Simulation summary

Ti3CoPd2Ge3 in Amm2 | WC | near-Fermi-level density of states (DOS, window half-width ≈ 0.2 eV): 0.824 states/eV per atom
CaInSn4 in Immm | LDA | near-Fermi-level density of states (DOS, window half-width ≈ 0.2 eV): 0.472 states/eV per atom
GaB4AsSb4 in Cm, -2.4% biaxial strain in the (001) plane | r²SCAN | near-Fermi-level density of states (DOS, window half-width ≈ 0.2 eV): 0.046 states/eV per atom | E(ε) − E(0): 15.06 meV/atom | mean in-plane normal stress in the tension-positive convention: -5.274 GPa
TiPt2Al in P4/mmm | HSE06 | near-Fermi-level density of states (DOS, window half-width ≈ 0.2 eV): 0.349 states/eV per atom | average vF: 5.460 10⁵ m/s | G_Hill: 88.47 GPa | modulus of elasticity (Hill average): 233.1 GPa | single-crystal elastic constant C11: 325.8 GPa | single-crystal elastic constant C12: 127.6 GPa
Sc4RuAu2Ga in R-3m | AM05 | near-Fermi-level density of states (DOS, window half-width ≈ 0.2 eV): 0.646 states/eV per atom
Co2C in Pnnm, -0.75% uniaxial strain parallel to [100] | PBEsol (remark: doubtful: the average over energy may be far from the value at the Fermi level itself, and can even change the other way) | near-Fermi-level density of states (DOS, window half-width ≈ 0.2 eV): 0.904 states/eV per atom
Mg2CdY3Cu3 in Amm2 | r²SCAN | near-Fermi-level density of states (DOS, window half-width ≈ 0.2 eV): 0.752 states/eV per atom
SmCo3B2 in P6/mmm, -1.2% uniaxial strain parallel to [0001] | PBEsol+SOC | near-Fermi-level density of states (DOS, window half-width ≈ 0.2 eV): 1.790 states/eV per atom | maximum local spin moment: 5.234 Bohr magnetons | magnitude of the largest atomic orbital magnetic moment: 2.160 Bohr magnetons
Mn2Ni2Au in P4/mbm, on the lattice of Ti2Ni2Au | PBEsol | near-Fermi-level density of states (DOS, window half-width ≈ 0.2 eV): 0.826 states/eV per atom | degree of spin polarisation around EF: -16.97 % | maximum local spin moment: 3.507 Bohr magnetons
TaTiCo4Al2 in P4/mmm | WC | near-Fermi-level density of states (DOS, window half-width ≈ 0.2 eV): 0.577 states/eV per atom | degree of spin polarisation around EF: 42.88 % | maximum local spin moment: 0.716 Bohr magnetons
BaAu2AlSn in P4/nmm, at a pressure of 0.5 GPa | AM05 | near-Fermi-level density of states (DOS, window half-width ≈ 0.2 eV): 0.557 states/eV per atom
LiS in Fm-3m | r²SCAN+D3(BJ) | near-Fermi-level density of states (DOS, window half-width ≈ 0.2 eV): 0.893 states/eV per atom | average vF: 4.474 10⁵ m/s | E − E(P63/mmc): 472.1 meV/atom